According to PET-OMat-S (machine-learned potential), the (110) surface of Ti4VPd3 (space group P4/mmm) (6.1 Å film) has a surface energy of 1.70 J/m².

At the mBEEF level, a (010)-oriented surface of cesium palladium bromide CsPdBr3 (space group C2/m) (5.4 Å thick layer) (remark: doubtful: it includes the strain energy of another functional's geometry) shows a surface energy of 0.08 J/m².

According to r²SCAN+D3(BJ), the (001) surface of Ti4C2O (space group C2/m) (4.6 Å film) has a surface energy of 2.60 J/m².

At the DFT-PBEsol level, a (11-20)-oriented surface of NiCu3 intermetallic (space group P-6m2) (5.0 Å thick layer) shows a surface energy of 2.16 J/m².

At the PBEsol+D3(BJ) level, the (001) surface of CaMgS2 (space group Cmcm) (16.4 Å film) (remark: doubtful: it includes the strain energy of another functional's geometry) shows a surface energy of 0.62 J/m².

At the PET-OMAD-S (machine-learned potential) level, a (010)-oriented surface of titanium molybdenum niobium carbide TiMo2NbC4 (space group C2/m) (7.7 Å thick layer) shows a surface energy of 2.96 J/m².

According to DFT-r2SCAN, a (11-20)-oriented surface of LaHg2 intermetallic (space group P6/mmm) (7.5 Å thick layer) has a surface energy of 0.93 J/m².

According to DFT-PBEsol, a (11-20)-oriented surface of potassium lutetium oxide KLuO2 (space group P63/mmc) (5.0 Å thick layer) has a surface energy of 1.26 J/m².